DFT results

At the r2SCAN meta-GGA level, cleavage fracture along a (100) sheet of B_i defects in Cu (Fm-3m) (boron sheet concentration 3.92/nm², equivalent to 1 in every 4 primitive planar cells, neutral supercell, split at an interlayer distance of 1.79 Å) shows a decohesion stress at 0.25 Å opening without atomic relaxation of 18.6 GPa, a decohesion stress at 0.45 Å opening without atomic relaxation of 22.3 GPa, a decohesion stress at 0.5 Å opening without atomic relaxation of 22.3 GPa, a decohesion stress at 0.65 Å opening without atomic relaxation of 21.5 GPa, a decohesion stress at 0.9 Å opening without atomic relaxation of 17.8 GPa and a decohesion stress at 1.4 Å opening without atomic relaxation of 10.3 GPa.